Computed values

At the TASK on r2SCAN geometries level, Se-site-doped ZnSe (F-43m) with 6.9×10²⁰ As atoms per cm³ (3.12% of that sublattice) (periodic array of neutral dopants, at the undoped r2SCAN lattice, no spin-orbit coupling) (remark: the same calculation in HSE06 missed its lab check; the mass is rough, as the band is strongly mixed) shows an optical effective mass of holes m*_opt of 0.725 m_0 and a Drude plasma frequency of 1.14 eV.
According to LAK on r2SCAN geometries, c-BN:O (F-43m) with O_N on 6.25% of N sites, 5.3×10²¹ cm⁻³ (periodic array of neutral dopants, at the undoped r2SCAN lattice, no spin-orbit coupling) (remark: the same calculation in HSE06 missed its lab check) has an optical effective mass of the undoped host in the rigid-band approximation at the same electron concentration of 0.487 m_0 and an unscreened plasma energy Ep for an equal density of conduction electrons in the frozen band structure of the undoped crystal of 3.88 eV.
At the HISS level, interstitial H near the HfO₂/In-terminated InAs(001) interface (4.7 Å into the amorphous HfO2 from interface 2, the lower cation-terminated (001) face of InAs against HfO2, bonded to 1 O at charge +1, bonded to 2 Hf at charge -1) (remark: one site in one model; the same calculation in HSE06 missed its lab check) shows an effective correlation energy U (negative for negative-U behavior), charge state 0 of -3.45 eV.
At the r2SCAN level, an O vacancy with 2 N in place of 2 O beside it near the interface of amorphous HfO2 on amorphous In2O3 (5.4 Å into the amorphous HfO2 from interface 1) (remark: one site in one model; shallow levels aren't counted; involves a charge at which two N have bonded as N2 or its anion; the defect moves or rebonds away from this site) shows a charge state stable throughout the band gap of amorphous In₂O₃ of 6 e.